First-principles data

clean Mo(110), N atom (bonded to 3 Mo of the surface) of adsorbed atomic N, at a coverage of 0.89/nm² | PBEsol ΔSCF on r2SCAN+rVV10 geometries | core-level N 1s binding energy (from the Fermi level, calibrated to one measured line) 396.66 eV
bimolecular gas-phase exchange YCl3 + Si2H6 → YHCl2 + SiH3SiH2Cl | PBE0-D3(BJ)//ωB97X-D3(BJ) (remark: not checked against measurements) | reaction enthalpy at 298 K 146.7 kJ/mol
the gas-phase dissociative electron attachment e⁻ + CF3OCF3 → CF3OCF2⁻ + F, parent molecule: bis(trifluoromethyl) ether | PBE0-D3(BJ)//ωB97X-D3(BJ) (remark: not checked against measurements) | thermochemical threshold energy at 0 K 3.25 eV
gas-phase dissociative ionization e⁻ + SnCl3(NEt2) → SnCl3⁺ + NEt2 + 2 e⁻ | ωB97M-V//ωB97X-D3(BJ) (remark: not checked against measurements) | thermochemical threshold energy at 0 K 11.20 eV
Si(100)-(2×1), with one H on each dimer atom, C atom (in C6H19AlN3; bonded to 3 H and N; C-N 1.48 Å; one of 2 alike) of reacted Al(NMe2)3 (turned into C6H19AlN3 (with H from the slab, on Si)), coverage 0.85 per nm² | PBEsol ΔSCF on r2SCAN+rVV10 geometries (remark: its lab check passed, but had no case like this; other products may be lower) | core-level C 1s binding energy (from the vacuum level of the adsorbate-free surface, calibrated to one measured line) 290.84 eV
a-Al2O3 with a surface OH coverage of 7.2 per nm², reaction [C11H19O2]* + Mo(CO)6 → [C11H19O2]Mo(CO)5* + CO at a full inhibitor layer of 2,2,6,6-tetramethyl-3,5-heptanedione (enol) (bound by Hthd + OH* → C11H19O2* + H2O; 1.8 per nm²), less one molecule per cell,, in-plane cell area 1.11 nm² | rev-vdW-DF2//r2SCAN+rVV10 (remark: not checked against measurements; one patch of a glass that a learned potential made; the slab has a lower form) | transition-state energy (relative to the separated reactants) 1.25 eV | activation barrier (from the adsorbed state) 1.81 eV | reaction energy (from the separated reactants to the adsorbed products) 0.71 eV | reaction energy (from the separated reactants to the separated products) 0.90 eV
adsorbed AlClF2 on the Al-terminated γ-TiAl(110) surface | detailed balance with unit sticking on RPBE//rev-vdW-DF2 (remark: the same calculation in rev-vdW-DF2 missed its lab check on binding energies) | log10 of the desorption rate constant in s⁻¹ (200 °C) 0.9 | log10 of the desorption rate constant in s⁻¹ (300 °C) 3.7 | log10 of the desorption rate constant in s⁻¹ (400 °C) 5.6
polar orthorhombic (Pca21) Hf0.5Zr0.5O2 with Ca on 6.25% of the cation sites and W on 6.25% of the cation sites, stress-free, one quasi-random Hf14Zr14Ca2W2O64 cell, single domain, axis 1 the long one and 3 along the polarization as counted from fluorite | r²SCAN (remark: not checked against measurements) | elastic constant C11 313 GPa | elastic constant C22 370 GPa | elastic constant C33 367 GPa | elastic constant C23 119 GPa | elastic constant C13 91 GPa | elastic constant C12 117 GPa
F-transfer step from adsorbed BH2F to the Rh(211) surface, BH2F* → BH2* + F* | rev-vdW-DF2 (remark: not checked against measurements) | reaction energy (each species adsorbed separately) 0.49 eV
bare rutile SnO2(110), ordered monolayer of the phosphonic acid C18H39O3P (R-PO(OH)2 → RPO3H* + H*, R = octadecyl, H* on a surface anion), molecules packed at 3.11 per nm², 2 to a cell | optB88-vdW on rev-vdW-DF2 geometries (remark: not checked against measurements; sensitive to the slab's thickness; a proton has passed between the heads, so the equation gives their average form) | reaction energy per molecule (from the uncoated surface and the gas, negative if favourable) -5.42 eV
low-density amorphous form of SiO2, one HCl molecule | transition-state theory on PBE0-D3(BJ) on r2SCAN+rVV10 geometries (remark: not checked against measurements; the glass is a bond-switching model; uncertain by an order of magnitude or more; a real film may be far more permeable; in some cells the top is approximate, as no saddle converged) | log10 of the permeability in mol/(m s Pa) (dilute gas, 200 °C, median over 5 cells) -14.9 | log10 of the permeability in mol/(m s Pa) (dilute gas, 400 °C, median over 5 cells) -14.9 | log10 of the permeability in mol/(m s Pa) (dilute gas, 900 °C, median over 5 cells) -14.8
the gas-phase reaction Zr(NHiPr)(NMe2)3 → Zr(NMe2)3 + NHiPr | a collision-limit estimate on ωB97M(2)//PBE0-D3(BJ) (remark: not checked against measurements) | log10 of an upper bound on the high-pressure rate constant in s⁻¹ (200 °C) -24.2 | log10 of an upper bound on the high-pressure rate constant in s⁻¹ (300 °C) -16.4 | log10 of an upper bound on the high-pressure rate constant in s⁻¹ (400 °C) -11.0
amorphous 4:2:3 indium-gallium-zinc oxide, In atom (bonded to 5 O; 3.74 Å from the defect) at interstitial H (charge -1; as H on metal; nearest metals In at 1.7 Å, In at 2.4 Å, In at 3.1 Å, Zn at 3.3 Å and Zn at 3.6 Å) | r²SCAN (remark: not checked against measurements; a learned potential made the glass; usually not the lowest form at this charge; without the cell's charged background, about 0.2 eV higher per unit of positive charge; with the core hole its sign may differ) | initial-state In 1s binding-energy shift (relative to its element's mean in the defect-free film) -0.54 eV | initial-state In 1s binding-energy shift (relative to the same atom without the defect) -0.07 eV
CpH adsorbed on N-terminated ε-TaN(10-11) | optB88-vdW//rev-vdW-DF2 (remark: the same calculation in rev-vdW-DF2 missed its lab check) | adsorption energy (negative if bound) -2.64 eV | formation energy (against CH4(g) and H2(g)) 3.34 eV
HfAl (space group Cmcm), complex of one Al atom on an Hf site and one Hf vacancy | r²SCAN (remark: this method missed its lab check on diffusion in compounds; its lowest form is Al vacancy plus 2 × Al on Hf's site) | effective formation energy (stoichiometric crystal at 300 °C) 4.09 eV
Ta(CH3)3Cl2 + AlH3 → TaH(CH3)2Cl2 + AlH2(CH3) TS (ligand exchange, gas phase), 2-step reaction in the singlet state, step 2 | ωB97X-D3(BJ) | Ta-C distance (bond that the reaction breaks) 2.50 Å | Ta-C Mayer bond order (bond that the reaction breaks) 0.45 | Al-H distance (bond that the reaction breaks) 1.69 Å | Al-H Mayer bond order (bond that the reaction breaks) 0.41 | Ta-H distance (bond that the reaction forms) 1.92 Å | Ta-H Mayer bond order (bond that the reaction forms) 0.48